Computed values

reaction of the HF$_{2}$⁻ anion with Hf(OH)$_{3}$–OHf(OH)$_{3}$ (model compound for HfO$_{2}$) that cleaves the Hf–O linkage in water, 4 further explicit waters, etchant at 1 mol/L, a path on which the metal first binds the new group / B3LYP-D4/C-PCM (remark: this method missed its lab check; the metal has fewer neighbors than in many solids, so may react far more easily than its film; the metal may hold too few waters; ωB97M-V's barriers on metals are below measured ones; forms with a further bridge, which can be much lower, were left out) / increase in Gibbs energy at 25 °C across the pair of points setting the barrier in ωB97M-V 58.4 kJ mol⁻¹
aqueous oxidation of the Si-H bond of Si(OSiH3)(SiH3)2-H (a cluster model of silicon's native oxide) by H2O2 with F⁻, 3 further explicit waters, etchant at 1 mol/L, its parts already together, multistep oxidation / B3LYP-D4/C-PCM (remark: this method missed its lab check) / increase in Gibbs energy at 25 °C across the pair of points setting the barrier in ωB97M-V 89.8 kJ mol⁻¹
reaction in which Br$_{2}$ in water oxidizes the zinc–selenium bond of the ZnSe model cluster Zn(OH)(H$_{2}$O)$_{2}$-SeH, 3 further explicit waters, etchant at 1 mol/L, multistep oxidation / B3LYP-D4/C-PCM (remark: this method missed its lab check; the metal has fewer neighbors than in many solids, so may react far more easily than its film; the metal may hold too few waters; ωB97M-V's barriers on metals are below measured ones) / increase in Gibbs energy at 25 °C across the pair of points setting the barrier in ωB97M-V 0.2 kJ mol⁻¹
splitting of Si(CH$_{3}$)(OH)$_{2}$–OSiH$_{3}$ (a cluster mimicking low-k organosilica) at the Si–O bond by HF under aqueous conditions, 2 further explicit waters, etchant at 1 mol/L, associative path / B3LYP-D4/C-PCM (remark: this method missed its lab check) / increase in Gibbs energy at 25 °C across the pair of points setting the barrier in ωB97M-V 82.3 kJ mol⁻¹
aqueous cleavage of the Si-O bond of Si(OSi(OH)3)(OH)2-OSi(OH)3 (a cluster model of SiO2) by water (helped by H3PO4), 3 further explicit waters, etchant at 1 mol/L, associative path / B3LYP-D4/C-PCM (remark: this method missed its lab check) / increase in Gibbs energy at 25 °C across the pair of points setting the barrier in ωB97M-V 60.3 kJ mol⁻¹
the aqueous cleavage of the Si-C bond of Si(OH)3-CH3 (a cluster model of a low-k organosilicate) by F⁻, 2 further explicit waters, etchant at 1 mol/L, associative path / B3LYP-D4/C-PCM (remark: this method missed its lab check) / increase in Gibbs energy at 25 °C across the pair of points setting the barrier in ωB97M-V 172.7 kJ mol⁻¹
reaction in which H$_{2}$O$_{2}$ in water oxidizes the germanium–silicon bond of the SiGe model cluster GeH$_{2}$(SiH$_{3}$)-SiH$_{3}$, 1 further explicit water, etchant at 1 mol/L, multistep oxidation / B3LYP-D4/C-PCM (remark: this method missed its lab check; ωB97M-V's barriers for Ge and SiGe are far above those from measured etch rates) / increase in Gibbs energy at 25 °C across the pair of points setting the barrier in ωB97M-V 148.0 kJ mol⁻¹
aqueous-phase silicon–nitrogen bond hydrolysis assisted by H$_{3}$PO$_{4}$ in silicon nitride modeled as the Si(NH$_{2}$)$_{2}$F-NH$_{2}$ cluster, 3 further explicit waters, etchant at 1 mol/L, associative path / B3LYP-D4/C-PCM (remark: this method missed its lab check; another of the molecules may react from a side branch more easily; ωB97M-V's Si-N barriers are far below those from measured etch rates) / increase in Gibbs energy at 25 °C across the pair of points setting the barrier in ωB97M-V 46.1 kJ mol⁻¹
reaction SiF$_{3}$-OGa(OH)$_{2}$(H$_{2}$O) + H2O assisted by H$_{3}$PO$_{4}$ (aqueous Si–O cleavage, Ga silicate cluster model), 3 further explicit waters, etchant at 1 mol/L, associative path / B3LYP-D4/C-PCM (remark: this method missed its lab check; the vibrations don't confirm a saddle; the metal has fewer neighbors than in many solids, so may react far more easily than its film; the metal may hold too few waters; forms with a further bridge, which can be much lower, were left out) / increase in Gibbs energy at 25 °C across the pair of points setting the barrier in ωB97M-V 22.9 kJ mol⁻¹
the aqueous cleavage of the In-O bond of In(OH)2(H2O)-OIn(OH)2(H2O) (a cluster model of In2O3) by HF with H3O⁺, 3 further explicit waters, etchant at 1 mol/L, its parts already together, a path on which the metal first binds the new group / B3LYP-D4/C-PCM (remark: this method missed its lab check; a structure keeps a stray imaginary mode; the metal has fewer neighbors than in many solids, so may react far more easily than its film; the metal may hold too few waters; ωB97M-V's barriers on metals are below measured ones; forms with a further bridge, which can be much lower, were left out) / increase in Gibbs energy at 25 °C across the pair of points setting the barrier in ωB97M-V 34.3 kJ mol⁻¹
combined attack of HF and H$_{3}$O⁺ in water that cleaves the W–N bond of the oxidized tungsten nitride surface model WO$_{2}$(OH)-NHWO$_{2}$OH, 3 further explicit waters, etchant at 1 mol/L, its parts already together, a path on which the metal first binds the new group / B3LYP-D4/C-PCM (remark: this method missed its lab check; the metal has fewer neighbors than in many solids, so may react far more easily than its film; the metal may hold too few waters; ωB97M-V's barriers on metals are below measured ones; forms with a further bridge, which can be much lower, were left out) / increase in Gibbs energy at 25 °C across the pair of points setting the barrier in ωB97M-V 27.8 kJ mol⁻¹
aqueous oxidation of the Si-As bond of SiH2(OH)-AsH2 (a cluster model of arsenic-doped silicon) by H2SO5, 3 further explicit waters, etchant at 1 mol/L, its parts already together, multistep oxidation / B3LYP-D4/C-PCM (remark: this method missed its lab check; B3LYP-D4 and ωB97M-V disagree, so the saddle may be misplaced) / increase in Gibbs energy at 25 °C across the pair of points setting the barrier in ωB97M-V 47.5 kJ mol⁻¹
H$_{2}$PO$_{4}$⁻-induced splitting of the Si–N bond of the water-solvated silicon nitride cluster Si(NHSiH$_{3}$)(NH$_{2}$)$_{2}$-NHSiH$_{3}$, 3 further explicit waters, etchant at 1 mol/L, associative path / B3LYP-D4/C-PCM (remark: this method missed its lab check; ωB97M-V's Si-N barriers are far below those from measured etch rates) / increase in Gibbs energy at 25 °C across the pair of points setting the barrier in ωB97M-V 33.0 kJ mol⁻¹
the aqueous cleavage of the Ge-O bond of Ge(OH)3-OSiH3 (a cluster model of SiGe's oxide) by HF2⁻, 6 further explicit waters, etchant at 1 mol/L, associative path / B3LYP-D4/C-PCM (remark: this method missed its lab check) / increase in Gibbs energy at 25 °C across the pair of points setting the barrier in ωB97M-V 30.1 kJ mol⁻¹
the aqueous cleavage of the Si-C bond of Si(OH)-CH2 at a corner of the cage Si4(CH2)6, whose other corners bear H (a cluster model of SiC) by water, 3 further explicit waters, in pure water, dissociative path / B3LYP-D4/C-PCM (remark: this method missed its lab check) / increase in Gibbs energy at 25 °C across the pair of points setting the barrier in ωB97M-V 199.1 kJ mol⁻¹
the aqueous cleavage of the Si-O bond of Si(OSiH3)(OH)2-OH (a cluster model of SiO2) by water (helped by H3PO4), 3 further explicit waters, etchant at 1 mol/L, associative path / B3LYP-D4/C-PCM (remark: this method missed its lab check) / increase in Gibbs energy at 25 °C across the pair of points setting the barrier in ωB97M-V 74.8 kJ mol⁻¹
aqueous cleavage of the Si-Si bond of Si(OH)3-SiH2CH3 (a cluster model of carbon-doped silicon) by F⁻, 3 further explicit waters, etchant at 1 mol/L, associative path / B3LYP-D4/C-PCM (remark: this method missed its lab check) / increase in Gibbs energy at 25 °C across the pair of points setting the barrier in ωB97M-V 101.9 kJ mol⁻¹
the aqueous oxidation of the Ge-H bond of Ge(SiH3)3-H (a cluster model of SiGe) by H2SO5, 3 further explicit waters, etchant at 1 mol/L, its parts already together, one-step oxidation / B3LYP-D4/C-PCM (remark: this method missed its lab check; B3LYP-D4 and ωB97M-V disagree, so the saddle may be misplaced; ωB97M-V's barriers for Ge and SiGe are far above those from measured etch rates) / increase in Gibbs energy at 25 °C across the pair of points setting the barrier in ωB97M-V 86.7 kJ mol⁻¹
aqueous cleavage of the Si-O bond of Si(OH)2-O in the ring Si(OH)2O(SiH2O)2 (a cluster model of strained SiO2) by OH⁻ with N(CH3)4⁺, 3 further explicit waters, etchant at 1 mol/L, its parts already together, associative path / B3LYP-D4/C-PCM (remark: this method missed its lab check) / increase in Gibbs energy at 25 °C across the pair of points setting the barrier in ωB97M-V 71.7 kJ mol⁻¹
aqueous oxidation of the Ge-Ge bond of Ge(OGeH3)(GeH3)2-GeH3 (a cluster model of germanium under its native oxide) by peracetic acid, 3 further explicit waters, etchant at 1 mol/L, multistep oxidation / B3LYP-D4/C-PCM (remark: this method missed its lab check; ωB97M-V's barriers for Ge and SiGe are far above those from measured etch rates) / increase in Gibbs energy at 25 °C across the pair of points setting the barrier in ωB97M-V 73.8 kJ mol⁻¹
splitting of the Si–N linkage of Si(NHSiH$_{3}$)$_{2}$(NH$_{2}$)-NHSiH$_{3}$ (a molecular model of silicon nitride) by a pair of HF molecules in aqueous media, 3 further explicit waters, etchant at 1 mol/L, its parts already together, associative path / B3LYP-D4/C-PCM (remark: this method missed its lab check; ωB97M-V's Si-N barriers are far below those from measured etch rates) / increase in Gibbs energy at 25 °C across the pair of points setting the barrier in ωB97M-V 32.7 kJ mol⁻¹
the aqueous oxidation of the Ge-Ge bond of GeH3-GeH3 (a cluster model of germanium) by H2O2 with HF, 3 further explicit waters, etchant at 1 mol/L, its parts already together, one-step oxidation / B3LYP-D4/C-PCM (remark: this method missed its lab check; B3LYP-D4 and ωB97M-V disagree, so the saddle may be misplaced; ωB97M-V's barriers for Ge and SiGe are far above those from measured etch rates) / increase in Gibbs energy at 25 °C across the pair of points setting the barrier in ωB97M-V 136.1 kJ mol⁻¹
Si nitride Si-N scission by HF (Si(NH$_{2}$)$_{2}$(OH)-NHSiH$_{3}$ cluster, aqueous phase), 6 further explicit waters, etchant at 1 mol/L, associative path / B3LYP-D4/C-PCM (remark: this method missed its lab check; probably overstates the barrier, as another protonated group would leave first; ωB97M-V's Si-N barriers are far below those from measured etch rates) / increase in Gibbs energy at 25 °C across the pair of points setting the barrier in ωB97M-V 28.5 kJ mol⁻¹
breaking in water of the molybdenum–oxygen bond of MoO$_{2}$(OH)-OMoO$_{2}$OH, a cluster mimicking MoO$_{3}$, by NH$_{2}$OH binding through its own oxygen, 3 further explicit waters, etchant at 1 mol/L, a path on which the metal first binds the new group / B3LYP-D4/C-PCM (remark: this method missed its lab check; the metal has fewer neighbors than in many solids, so may react far more easily than its film; the metal may hold too few waters; ωB97M-V's barriers on metals are below measured ones; forms with a further bridge, which can be much lower, were left out) / increase in Gibbs energy at 25 °C across the pair of points setting the barrier in ωB97M-V 43.0 kJ mol⁻¹